First-principles data

Q: What does r2SCAN give for the (10-10) surface of Sc6Zr2N [P-3m1]?
A: The work function is 3.56 eV.

Task: estimate the r2SCAN result for Pd13Si2(023) [P-1].
Answer: work function 5.01 eV

Task: estimate the r2SCAN result for the (0001) surface of Sc2NbAlB8 [P6/mmm].
Answer: work function 4.54 eV

Q: What does r2SCAN give for Hf2Nb2C3(10-17) [R-3m]?
A: The work function is 3.99 eV.

Q: What does r2SCAN give for Pd3CuGa(010) [Cmmm]?
A: The work function is 4.73 eV.

Task: estimate the r2SCAN+rVV10 result for Sr3Ir(010) [Cmcm].
Answer: work function 2.88 eV

Task: estimate the r2SCAN result for Pd6Ag5Sb(123) [Immm].
Answer: work function 4.69 eV

Task: estimate the r2SCAN result for B2 rhodium aluminide(211).
Answer: work function 4.64 eV

Q: What does PBEsol give for the (100) surface of HfIrGe [Pnma]?
A: The work function is 3.37 eV.

Task: estimate the r2SCAN result for the (101) surface of Sc3Ag4Al4 [Immm].
Answer: work function 3.25 eV

Task: estimate the r2SCAN result for BaPdAs2(061) [Cmcm].
Answer: work function 3.52 eV

Q: What does r2SCAN give for Cu2PS4(101) [I-42m]?
A: The work function is 5.83 eV.

Q: What does r2SCAN give for the (201) surface of U2Ru2Sn [P4/mbm]?
A: The work function is 3.39 eV.

Q: What does r2SCAN+rVV10 give for Bi2SbTe(10-14) [R-3m]?
A: The work function is 4.26 eV.

Q: What does RPBE give for Pd7Ge(110) [Fm-3m]?
A: The work function is 4.57 eV.

Q: What does r2SCAN give for the (0001) surface of Ni2Al [P-3m1] (no spin)?
A: The work function is 4.17 eV.

Task: estimate the r2SCAN result for the (001) surface of Tb2RuAl4Si2 [I4/mmm].
Answer: work function 2.91 eV

Q: What does r2SCAN+rVV10 give for the (102) surface of Sr3CuAu2 [Pnma]?
A: The work function is 2.76 eV.

Q: What does r2SCAN give for Zr4PdGa(001) [P4/mcc]?
A: The work function is 4.07 eV.

Task: estimate the r2SCAN+rVV10 result for LaScAu(111) [P4/nmm].
Answer: work function 3.46 eV

Task: estimate the r2SCAN result for the (114) surface of Y2NiAl4Ge2 [I4/mmm] (no spin).
Answer: work function 4.23 eV

Task: estimate the r2SCAN result for the (01-15) surface of eta-Hf3N2 [R-3m].
Answer: work function 3.27 eV

Q: What does r2SCAN give for Tb3Al(111) [Pm-3m]?
A: The work function is 3.46 eV.

Task: estimate the PBEsol result for HfZn2Al(112) [P4/mmm].
Answer: work function 4.11 eV